DFT results

Within LDA, trigonal Al2O6PbTi (P-3m1) (remark: doubtful: it includes the strain energy of another functional's geometry) is found to have a formation energy of -2.68 eV per atom.

rhombohedral ordered CaZr0.5Hf0.5O3 (R3m) was studied in WC (remark: doubtful: it includes the strain energy of another functional's geometry), where its formation energy equals -3.28 eV per atom.